Simulation summary

| Formula | Case | Theory | Remark | ⁶⁹Ga nuclear quadrupole coupling eQV_zz/h [MHz] |
|---|---|---|---|---|
| hexagonal gallium nitride | Co at an interstitial site, charge +2, spin 3/2, about C3v symmetry, nucleus: Ga with 4 N at 1.90 to 2.02 Å and 1 Co at 2.58 Å, 2.58 Å from the atom with the most spin, mean of 3 alike | r2SCAN on HSE06 geometries | the sign means little, as η is near 1 | -26.6 |